Calculated properties

Task: estimate the GGA-PBEsol result for a two-dimensional crystal of PdPtSe2S2 (+0.75% uniaxial strain along a shortest lattice vector).
Answer: transverse strain in the plane -0.026 %

Q: What does GGA-PBE give for a two-dimensional crystal of PbSnO2 (+0.5% uniaxial strain in its plane, at right angles to a shortest lattice vector)?
A: The transverse strain in the plane is -0.386 %.

Q: What does GGA-PBE give for a two-dimensional crystal of HfPt2SSe5 (-1% uniaxial strain along a shortest lattice vector)?
A: The transverse strain in the plane is 0.258 %.

Q: What does GGA-PBEsol give for a two-dimensional crystal of TaWS2Se2 (-1.6% uniaxial strain in its plane, at right angles to a shortest lattice vector)?
A: The transverse strain in the plane is 0.395 %.